Calculated properties

Task: estimate the rev-vdW-DF2 result for HBr on an otherwise clean Rh(111) surface (intact molecule, surface coverage 1.01 nm^-2) (remark: at best metastable, as a reacted form is lower in r2SCAN+rVV10).
Answer: shortest adsorbate–surface Br–Rh distance 2.60 angstrom